Simulation summary

ωB97X-D3(BJ) run on gas-phase transition state leading from Rh(CH₂CHCH₂)(CO)₂ and CH₃OH to the oxidative-addition product RhH(CH₂CHCH₂)(CH₃O)(CO)₂, singlet path finished: O-H distance (breaking bond) = 1.54 Å, O-H Mayer bond order (breaking bond) = 0.26, Rh-O distance (forming bond) = 2.13 Å, Rh-O Mayer bond order (forming bond) = 0.50, Rh-H distance (forming bond) = 1.57 Å, Rh-H Mayer bond order (forming bond) = 0.65